Calculated properties

1. Sr2Mg2Bi3 [C2/m, monoclinic]: r2SCAN+rVV10 shifted to the HSE06 gap computed onset–gap separation (E_onset − E_gap) 0.36 eV, optical absorption edge at 10 μm⁻¹ (direct transitions only) 1.42 eV, α_dir(589 nm) 14 per μm, η_max of an ideal 0.5 μm thick solar cell (direct transitions only) 11.1 %
2. CaLa2GeO6 [R-3, rhombohedral]: r²SCAN hole eff. mass (ab plane) 1.5 m_e, effective mass of holes in the c direction 1.6 m_e
3. La8Co3Au2 [C2/m]: r²SCAN dNN(La–Co) 2.67 Å, dNN(La–Au) 3.12 Å
4. C4H14MnN8O6 [P-1]: r2SCAN+rVV10 effective DOS Nv (T = 300 K) 5.6e+20 cm^-3, splitting between the top valence band and the next same-spin band 0.47 eV, magnitude of the VBM offset between spin channels 1.59 eV
5. RuInSn [P4/nmm, tetragonal]: r²SCAN DOS(EF) 0.29 per eV per atom
6. Pb3SI3Br [P21/m, monoclinic]: r2SCAN+rVV10 average Bader charge of Pb 1.07 e, average Bader charge of S -0.96 e, average Bader charge of I -0.53 e, average Bader charge of Br -0.65 e
7. Sr2Al2SiO7 [P21, monoclinic]: r²SCAN silicon electric field gradient (Vzz) -2.56 ×10²¹ V/m², (Vxx − Vyy)/Vzz at the Si site 0.13
8. LaBiSe [P4/nmm, tetragonal]: r2SCAN+rVV10 La 5d partial density of states at the Fermi level per eV per La atom 0.024, La 4f partial density of states at the Fermi level per eV per La atom 0.009, Bi 6s partial density of states at the Fermi level per eV per Bi atom 0.013, Bi 6p partial density of states at the Fermi level per eV per Bi atom 0.12, Se 4p partial density of states at the Fermi level per eV per Se atom 0.005
9. NiPtAl2 [P4/mmm, tetragonal]: r²SCAN Ni 3d partial density of states at the Fermi level per eV per Ni atom 0.58, Pt 5d partial density of states at the Fermi level per eV per Pt atom 0.29, Al 3p partial density of states at the Fermi level per eV per Al atom 0.25
10. Ba2CaH6 [P-3m1, trigonal]: r²SCAN density-of-states mass of conduction electrons 2.0 m_e, effective conduction band density of states (300 K) 6.9e+19 cm^-3, gap to the next-higher conduction band 0.53 eV, hole eff. mass 0.48 m_e, hole DOS mass mdh 0.81 m_e, effective DOS Nv (T = 300 K) 1.8e+19 cm^-3
11. SbS2 [C2/m]: r2SCAN+rVV10 effective mass of holes at 4° to the a-axis 0.48 m_e, hole effective mass along the b axis 0.64 m_e, hole eff. mass (4° from ab-plane normal) 1.2 m_e
12. double perovskite Sr2NdBiO6: r²SCAN average Bader volume of Sr 17.2 Å3, average Bader volume of Nd 16.4 Å3, average Bader volume of Bi 12.5 Å3, average Bader volume of O 15.5 Å3